{"formula": "gas-phase reaction La(triaz)3 → La(triaz)2 + triaz", "case": "triaz: 1,3-diisopropyltriazenido", "xc": "a collision-limit estimate on ωB97M-V//PBE0-D3(BJ)", "remark": "not checked against measurements; the functionals disagree widely", "upper bound on log10(k∞/s⁻¹) at 200 °C": -29.8, "upper bound on log10(k∞/s⁻¹) at 300 °C": -20.8, "upper bound on log10(k∞/s⁻¹) at 400 °C": -14.4}
{"formula": "the gas-phase reaction Ge(NMe2)(OH)3 → Ge(OH)3 + NMe2", "xc": "a collision-limit estimate on ωB97M(2)//PBE0-D3(BJ)", "remark": "not checked against measurements", "upper bound on log10(k∞/s⁻¹) at 200 °C": -16.1, "upper bound on log10(k∞/s⁻¹) at 300 °C": -9.9, "upper bound on log10(k∞/s⁻¹) at 400 °C": -5.5}